When an O atom (neighbours Ga at 1.81 Å (which has 4 O), Zn at 1.86 Å (4 O), In at 2.07 Å (6 O)) in a-InGaZnO4 (low density, 5.24 g/cc) (defect-free, quenched sample 1, 1 eV broadening, energy scale calibrated to ZnO's measured peak) is calculated with r²SCAN with half a core hole (remark: such values missed their lab check; a learned potential made the glass), the O K-edge absorption onset at a cross section of 0.25 Mb is 532.48 eV, the O K-edge XAS centroid (528–548 eV) is 539.00 eV, the energy position of peak 1 of 2 in the O K-edge X-ray absorption near-edge structure is 535.8 eV and the O K-edge absorption peak energy (2nd of 2 peaks) is 539.5 eV. When an O atom (neighbours Ga at 1.86 Å (which has 5 O), In at 2.10 Å (5 O), In at 2.17 Å (6 O), Ga at 2.31 Å (5 O)) in amorphous InGaO_x (In/Ga = 1/1) (defect-free, quenched sample 2, 1 eV broadening, energy scale calibrated to ZnO's measured peak) is calculated with r²SCAN with a full core hole (remark: such values missed their lab check; a learned potential made the glass), the O K-edge absorption onset at a cross section of 0.25 Mb is 531.87 eV, the O K-edge XAS centroid (528–548 eV) is 538.57 eV, the energy position of peak 1 of 3 in the O K-edge X-ray absorption near-edge structure is 533.3 eV, the O K-edge absorption peak energy (2nd of 3 peaks) is 535.1 eV and the hν at O K-edge XAS peak 3 of 3 is 538.6 eV. We ran LAK with a full core hole on r²SCAN geometries on an O atom (neighbours In at 2.09 Å (which has 4 O), Zn at 2.22 Å (5 O), In at 2.22 Å (5 O), In at 2.28 Å (6 O)) in amorphous In-Ga-Zn-O (In:Ga:Zn = 4:1:1) (defect-free, quenched sample 4, 1 eV broadening, energy scale calibrated to ZnO's measured peak) (remark: such values missed their lab check; a learned potential made the glass) and found that its O K-edge absorption onset at a cross section of 0.25 Mb is 531.65 eV, its O K-edge XAS centroid (528–548 eV) is 537.72 eV, its energy position of peak 1 of 2 in the O K-edge X-ray absorption near-edge structure is 533.8 eV and its O K-edge absorption peak energy (2nd of 2 peaks) is 545.7 eV. When the mean spectrum of 8 random O atoms in amorphous In-Ga-Zn-O (In:Ga:Zn = 1:1:4) (defect-free, quenched sample 4, 1 eV broadening, energy scale calibrated to ZnO's measured peak) is calculated with LAK with a full core hole on r²SCAN geometries (remark: such values missed their lab check; a learned potential made the glass), the O K-edge absorption onset at a cross section of 0.25 Mb is 531.77 eV, the O K-edge XAS centroid (528–548 eV) is 538.39 eV, the energy position of peak 1 of 2 in the O K-edge X-ray absorption near-edge structure is 534.8 eV and the O K-edge absorption peak energy (2nd of 2 peaks) is 536.8 eV. When an O atom (of a hydroxyl; neighbours Zn at 2.08 Å (which has 4 O), In at 2.18 Å (5 O), In at 2.35 Å (6 O); H at 0.985 Å; 0.99 Å from the defect) at interstitial H (charge +1; as a hydroxyl; nearest metals In at 2.5 Å, In at 2.7 Å, Zn at 2.7 Å, In at 2.9 Å and In at 3.1 Å) in amorphous In-Ga-Zn-O (In:Ga:Zn = 10:1:1) (1 eV broadening, energy scale calibrated to ZnO's measured peak) is calculated with LAK with a full core hole on r²SCAN geometries (remark: such values missed their lab check; a learned potential made the glass), the O K-edge absorption onset at a cross section of 0.25 Mb is 533.60 eV, the O K-edge XAS centroid (528–548 eV) is 539.07 eV, the energy position of peak 1 of 2 in the O K-edge X-ray absorption near-edge structure is 536.9 eV and the O K-edge absorption peak energy (2nd of 2 peaks) is 541.3 eV. We ran r²SCAN with half a core hole on an O atom (neighbours In at 2.10 Å (which has 5 O), In at 2.10 Å (5 O), In at 2.19 Å (5 O), In at 2.60 Å (6 O)) in amorphous In-Ga-Zn-O (In:Ga:Zn = 5:1:6) (defect-free, quenched sample 1, 1 eV broadening, energy scale calibrated to ZnO's measured peak) (remark: such values missed their lab check; a learned potential made the glass) and found that its O K-edge absorption onset at a cross section of 0.25 Mb is 531.16 eV, its O K-edge XAS centroid (528–548 eV) is 538.50 eV, its energy position of peak 1 of 4 in the O K-edge X-ray absorption near-edge structure is 533.0 eV, its O K-edge absorption peak energy (2nd of 4 peaks) is 537.7 eV, its hν at O K-edge XAS peak 3 of 4 is 539.7 eV and its X-ray absorption peak energy Ep (O K edge, 4th of 4 peaks) is 542.5 eV. When an O atom (neighbours Zn at 1.96 Å (which has 4 O), In at 2.18 Å (6 O), In at 2.26 Å (6 O), In at 2.38 Å (6 O); 3.27 Å from the defect) at an O vacancy (charge 0; the missing O was bonded to 1 In and 3 Zn; nearest metals Zn at 1.8 Å, Zn at 1.8 Å, Zn at 1.8 Å, In at 2.2 Å and Zn at 3.1 Å) in amorphous InZnO_x (In/Zn = 1/3) (1 eV broadening, energy scale calibrated to ZnO's measured peak) is calculated with r²SCAN with a full core hole (remark: such values missed their lab check; a learned potential made the glass; includes a lasting rearrangement of the glass), the O K-edge absorption onset at a cross section of 0.25 Mb is 531.05 eV, the O K-edge XAS centroid (528–548 eV) is 538.15 eV, the energy position of peak 1 of 2 in the O K-edge X-ray absorption near-edge structure is 532.5 eV and the O K-edge absorption peak energy (2nd of 2 peaks) is 537.8 eV. When an O atom (neighbours Ga at 1.85 Å (which has 4 O), Zn at 1.97 Å (4 O), In at 2.24 Å (6 O), Zn at 2.47 Å (4 O)) in amorphous In-Ga-Zn-O (In:Ga:Zn = 5:1:3) (defect-free, quenched sample 2, 1 eV broadening, energy scale calibrated to ZnO's measured peak) is calculated with r²SCAN with half a core hole (remark: such values missed their lab check; a learned potential made the glass), the O K-edge absorption onset at a cross section of 0.25 Mb is 531.92 eV, the O K-edge XAS centroid (528–548 eV) is 538.40 eV, the energy position of peak 1 of 2 in the O K-edge X-ray absorption near-edge structure is 534.5 eV and the O K-edge absorption peak energy (2nd of 2 peaks) is 537.1 eV. We ran r²SCAN with a full core hole on an O atom (neighbours Ga at 1.88 Å (which has 4 O), Zn at 1.93 Å (4 O), Zn at 1.96 Å (4 O)) in amorphous In-Ga-Zn-O (In:Ga:Zn = 1:3:6) (defect-free, quenched sample 3, 1 eV broadening, energy scale calibrated to ZnO's measured peak) (remark: such values missed their lab check; a learned potential made the glass) and found that its O K-edge absorption onset at a cross section of 0.25 Mb is 532.42 eV, its O K-edge XAS centroid (528–548 eV) is 538.28 eV and its O K-edge absorption peak energy (single peak) is 535.3 eV. We ran r²SCAN with a full core hole on an O atom (neighbours Ga at 1.84 Å (which has 5 O), Ga at 1.93 Å (6 O), Ga at 2.12 Å (5 O), Ga at 2.15 Å (5 O)) in amorphous Ga2O3 (defect-free, quenched sample 1, 1 eV broadening, energy scale calibrated to ZnO's measured peak) (remark: such values missed their lab check; a learned potential made the glass) and found that its O K-edge absorption onset at a cross section of 0.25 Mb is 533.03 eV, its O K-edge XAS centroid (528–548 eV) is 538.91 eV, its energy position of peak 1 of 4 in the O K-edge X-ray absorption near-edge structure is 534.7 eV, its O K-edge absorption peak energy (2nd of 4 peaks) is 538.8 eV, its hν at O K-edge XAS peak 3 of 4 is 540.5 eV and its X-ray absorption peak energy Ep (O K edge, 4th of 4 peaks) is 542.8 eV. When an O atom (neighbours Ga at 1.84 Å (which has 4 O), In at 2.14 Å (4 O), In at 2.26 Å (5 O)) in amorphous In-Ga-Zn oxide (In:Ga:Zn = 1:2:1) (defect-free, quenched sample 2, 1 eV broadening, energy scale calibrated to ZnO's measured peak) is calculated with LAK with a full core hole on r²SCAN geometries (remark: such values missed their lab check; a learned potential made the glass), the O K-edge absorption onset at a cross section of 0.25 Mb is 531.98 eV, the O K-edge XAS centroid (528–548 eV) is 538.03 eV, the energy position of peak 1 of 3 in the O K-edge X-ray absorption near-edge structure is 533.3 eV, the O K-edge absorption peak energy (2nd of 3 peaks) is 536.3 eV and the hν at O K-edge XAS peak 3 of 3 is 544.3 eV. When an O atom (neighbours Zn at 2.00 Å (which has 4 O), In at 2.13 Å (6 O), In at 2.13 Å (6 O), In at 2.61 Å (6 O)) in amorphous In-Ga-Zn-O (In:Ga:Zn = 2:1:2) (defect-free, quenched sample 3, 1 eV broadening, energy scale calibrated to ZnO's measured peak) is calculated with r²SCAN with half a core hole (remark: such values missed their lab check; a learned potential made the glass), the O K-edge absorption onset at a cross section of 0.25 Mb is 531.13 eV, the O K-edge XAS centroid (528–548 eV) is 538.28 eV, the energy position of peak 1 of 3 in the O K-edge X-ray absorption near-edge structure is 533.1 eV, the O K-edge absorption peak energy (2nd of 3 peaks) is 537.6 eV and the hν at O K-edge XAS peak 3 of 3 is 539.4 eV. When the mean spectrum of 8 random O atoms in amorphous In-Ga-Zn oxide (In:Ga:Zn = 3:1:2) (defect-free, quenched sample 3, 1 eV broadening, energy scale calibrated to ZnO's measured peak) is calculated with r²SCAN with half a core hole (remark: such values missed their lab check; a learned potential made the glass), the O K-edge absorption onset at a cross section of 0.25 Mb is 531.74 eV, the O K-edge XAS centroid (528–548 eV) is 538.67 eV, the energy position of peak 1 of 2 in the O K-edge X-ray absorption near-edge structure is 533.8 eV and the O K-edge absorption peak energy (2nd of 2 peaks) is 538.0 eV. When an O atom (neighbours Ga at 1.78 Å (which has 4 O), Zn at 1.87 Å (4 O), Zn at 1.96 Å (4 O)) in amorphous In-Ga-Zn-O (In:Ga:Zn = 1:3:2) (defect-free, quenched sample 3, 1 eV broadening, energy scale calibrated to ZnO's measured peak) is calculated with r²SCAN with half a core hole (remark: such values missed their lab check; a learned potential made the glass), the O K-edge absorption onset at a cross section of 0.25 Mb is 532.25 eV, the O K-edge XAS centroid (528–548 eV) is 539.20 eV, the energy position of peak 1 of 4 in the O K-edge X-ray absorption near-edge structure is 534.6 eV, the O K-edge absorption peak energy (2nd of 4 peaks) is 537.1 eV, the hν at O K-edge XAS peak 3 of 4 is 538.8 eV and the X-ray absorption peak energy Ep (O K edge, 4th of 4 peaks) is 541.4 eV. When an O atom (neighbours Zn at 1.96 Å (which has 4 O), Zn at 2.01 Å (4 O), Zn at 2.03 Å (4 O), Zn at 2.05 Å (4 O)) in amorphous In-Ga-Zn-O (In:Ga:Zn = 3:1:1) (defect-free, quenched sample 4, 1 eV broadening, energy scale calibrated to ZnO's measured peak) is calculated with LAK with a full core hole on r²SCAN geometries (remark: such values missed their lab check; a learned potential made the glass), the O K-edge absorption onset at a cross section of 0.25 Mb is 532.23 eV, the O K-edge XAS centroid (528–548 eV) is 538.23 eV, the energy position of peak 1 of 2 in the O K-edge X-ray absorption near-edge structure is 534.4 eV and the O K-edge absorption peak energy (2nd of 2 peaks) is 545.0 eV. When an O atom (neighbours Ga at 1.91 Å (which has 4 O), Ga at 1.98 Å (4 O), In at 2.23 Å (5 O), In at 2.27 Å (5 O)) in amorphous InGaO_x (In/Ga = 3/1) (defect-free, quenched sample 1, 1 eV broadening, energy scale calibrated to ZnO's measured peak) is calculated with r²SCAN with a full core hole (remark: such values missed their lab check; a learned potential made the glass), the O K-edge absorption onset at a cross section of 0.25 Mb is 532.64 eV, the O K-edge XAS centroid (528–548 eV) is 538.36 eV, the energy position of peak 1 of 2 in the O K-edge X-ray absorption near-edge structure is 535.5 eV and the O K-edge absorption peak energy (2nd of 2 peaks) is 538.4 eV. When a hydroxyl's O at interstitial H (charge +1) in amorphous In-Ga-Zn-O (In:Ga:Zn = 1:1:2) is calculated with r²SCAN with half a core hole (remark: such values missed their lab check; a learned potential made the glass; some sites include a lasting rearrangement of the glass), the onset energy E_onset of the O K absorption edge at 0.25 Mb (average of 16 site values, 1 eV broadening, calibrated against the measured ZnO peak) is 533.77 eV, the O K-edge onset (σ = 0.25 Mb, 1 eV broadening, calibrated to expt. ZnO peak, min. of 16 sites) is 532.90 eV, the O K-edge XAS leading-edge position at a cross section of 0.25 Mb, maximum over 16 absorbing sites, with 1 eV broadening and energies calibrated to the measured ZnO peak is 534.55 eV, the 1σ spread in the O K-edge onset energy across 16 sites is 0.51 eV, the average O K-edge XAS onset for the 3 atoms with 1 Ga and 1 Zn nearest neighbors (σ_abs = 0.25 Mb, 1 eV broadening, calibrated against the measured peak of ZnO) is 534.17 eV and the average O K-edge XAS onset for the 4 atoms with 2 In and 1 Zn nearest neighbors (σ_abs = 0.25 Mb, 1 eV broadening, calibrated against the measured peak of ZnO) is 533.37 eV. We ran LAK with a full core hole on r²SCAN geometries on an O atom (neighbours In at 2.07 Å (which has 4 O), In at 2.13 Å (4 O), In at 2.26 Å (5 O), In at 2.29 Å (5 O); 3.95 Å from the defect) at an O vacancy (charge +2; the missing O was bonded to 4 In; nearest metals In at 2.2 Å, In at 2.3 Å, In at 2.3 Å, In at 2.7 Å and In at 3.6 Å) in am-In2O3 (1 eV broadening, energy scale calibrated to ZnO's measured peak) (remark: such values missed their lab check; a learned potential made the glass; includes a lasting rearrangement of the glass) and found that its O K-edge absorption onset at a cross section of 0.25 Mb is 531.67 eV, its O K-edge XAS centroid (528–548 eV) is 538.06 eV, its energy position of peak 1 of 2 in the O K-edge X-ray absorption near-edge structure is 533.1 eV and its O K-edge absorption peak energy (2nd of 2 peaks) is 538.2 eV.